Calculated properties

crystal, space group, system, method, remark, result
rhombohedral Hf₃S₂SeTe₃, R3, "two-dimensional crystal, 1 monolayer", rev-vdW-DF2, doubtful: it includes the strain energy of another functional's geometry, formation energy per atom -1.1 eV per atom
rhombohedral Al₃As₂GaSb₂, R3m, -, r2SCAN meta-GGA, -, unit-cell parameter a 4.194 Å; c lattice constant 41.15 Å
orthorhombic Al₈Co₂IrNi₄Ru, Fmm2, -, MS-B86bl, doubtful: it includes the strain energy of another functional's geometry, "E_mix (ref. RuCoNi₂Al₄ and IrCoNi₂Al₄, both Pmm2) -12.42 meV per atom"
trigonal NO₂Ti₆(112̄0) surface, P3̄1m, 7.7 Å thick, r²SCAN+D3(BJ), -, E_surf 3.2 J/m2
trigonal Al₇Zn₂(101̄0) surface, P3̄1m, 12.7 Å thick, HSE06 hybrid DFT, -, DOS within ~0.2 eV of EF 0.358 states/eV per atom
trigonal C₈MoSi₇, P3m1, -, MN12-SX, -, DOS within ~0.4 eV of EF 0.076 states/eV per atom
Ag12CuIn3, P4/mmm, "neutral In vacancy (site 1 of 2), 32-atom cell, from the pure elements", r2SCAN meta-GGA, doubtful, defect formation enthalpy ΔHf 0.8 eV
hexagonal AsBaPd(112̄0) surface, P6̄m2, 10.8 Å thick, PBEsol+SOC, -, DOS within ~0.2 eV of EF 0.769 states/eV per atom
orthorhombic B₆Ni₃Y₂, Cmmm, -, SevenNet-l3i5 (machine-learned potential), without LO-TO splitting, ω_max(Γ) 898 cm⁻¹
Ag4Al3, R3, "neutral H interstitial, 28-atom cell", DFT (PBEsol), -, DOS within ~0.4 eV of EF 0.295 states/eV per atom
rhombohedral HHfITe, R3m, "two-dimensional crystal, 3-layer", SevenNet-l3i5+D3(BJ) (machine-learned potential), -, cleavage energy Ecl 0.5 J/m2
calcium metasilicate-walstromite, -, "lead-for-silicon substitution (Pb_Si) (site 2 of 3), site fraction 1/6", HSE06 hybrid DFT, -, calculated width of the largest electronic gap close to EF 4.247 eV; calculated energy of the lowest unoccupied state relative to the highest occupied state 4.247 eV
tetragonal Al₂CuNiPt₂Ti₂, P4̄m2, "gallium-for-copper substitution (Ga_Cu), site fraction 1/4", r²SCAN+rVV10, doubtful: it includes the strain energy of another functional's geometry, energy of substitution 0.3 eV
monoclinic barium azide(010) surface, P2₁/m, 4.3 Å thick, DFT (PBEsol), -, E_surf 0.2 J/m2
tetragonal LaSiZn₃(100) surface, I4mm, 8.3 Å thick, BEEF-vdW, -, DOS within ~0.2 eV of EF 0.635 states/eV per atom
monoclinic In₂Nb₅(100) surface, C2/m, 9.9 Å thick, HISS, -, E_vac − EF 3.7 eV
monoclinic CLaO(010) surface, C2/m, 5.9 Å thick, optB88-vdW, -, ionisation energy 4.5 eV
tetragonal BeTe₂Zn(110) surface, I4̄2d, 10.3 Å thick, WC, -, ionisation energy 5.3 eV
trigonal MoTe₈TiW₂, P3m1, "bismuth-for-tellurium substitution (Bi_Te) (site 8 of 8), site fraction 1/24", DFT-LDA, -, DOS within ~0.4 eV of EF 0.392 states/eV per atom
monoclinic Cd₂Hg₆S₃SeTe₄, Pm, -, HSE03, -, calculated Eg 0.0 eV
Cu2InGaSe4, I-42m, "Zn substituting for Ga, 1 in 4", GAM, -, energy of substitution 0.5 eV
tetragonal Br₆CsPb₂Rb, P4/mmm, -, DD-r²SCANH, -, calculated Eg 3.1 eV
Hf2ZrNbN4, Pmm2, "neutral Nb-on-Zr antisite, 32-atom cell, from the pure elements", r2SCAN meta-GGA, -, defect formation enthalpy ΔHf 1.5 eV
trigonal Mo₂N₄TaW, P3̄m1, "bismuth-for-molybdenum substitution (Bi_Mo), site fraction 1/8", DFT (PBEsol), -, DOS within ~0.4 eV of EF 0.393 states/eV per atom